Calculated properties

Within PBEsol, tetragonal ZnAu<sub>5</sub>Sr (I-4m2, No. 119) is found to have a volume per atom of 19 A^3/atom.
Within PBEsol, rhombohedral AgTi<sub>3</sub>Te<sub>6</sub> (R-3, No. 148) is found to have a volume per atom of 25 A^3/atom.
hexagonal VTi<sub>2</sub>C (P6<sub>3</sub>/mmc, No. 194) was studied in r2SCAN+rVV10, where its volume per atom equals 13 A^3/atom.
Within r2SCAN+rVV10, MnFeB2 (Amm2) is found to have a volume per atom of 8 A^3/atom.
Within r²SCAN, rhombohedral Cu<sub>3</sub>Ni<sub>2</sub>Ru<sub>2</sub> (R3m, No. 160) is found to have a volume per atom of 12 A^3/atom.
monoclinic Cd<sub>2</sub>Mg<sub>2</sub>TeS<sub>3</sub> (Cm, No. 8) was studied in MACE-MPA-0+D3(BJ) (machine-learned potential), where its volume per atom equals 26 A^3/atom.
monoclinic In<sub>3</sub>AlGaBP<sub>6</sub> (Cm, No. 8) was studied in GFN1-xTB (tight binding), where its volume per atom equals 22 A^3/atom.
orthorhombic GaSnInTe<sub>3</sub> (Fmm2, No. 42) was studied in BEEF-vdW, where its volume per atom equals 32 A^3/atom.